Calculations on a neutral niobium vacancy (site 1 of 2) in a sheet of SnTiNb2S8 (calculated in a cell of 36 atoms) with DFT-r2SCAN yield a near-Fermi-level density of states (DOS, window half-width ≈ 0.4 eV) of 0.223 states/eV per atom. Calculations on Ca6GaAu7 (No. 1) (two solute atoms far from each other) with optB88-vdW yield a near-Fermi-level density of states (DOS, window half-width ≈ 0.4 eV) of 0.490 states/eV per atom. Calculations on a neutral silicon vacancy (site 2 of 3) in Ca2Ni3ZnSi4 (No. 115) (calculated in a cell of 30 atoms) with DFT-PBEsol yield a near-Fermi-level density of states (DOS, window half-width ≈ 0.4 eV) of 0.495 states/eV per atom. Calculations on Fe substituting for W (next to 4 V and 4 W) in NbVW2 (F-43m) (25% Fe) with r2SCAN+rVV10 yield a near-Fermi-level density of states (DOS, window half-width ≈ 0.4 eV) of 0.610 states/eV per atom.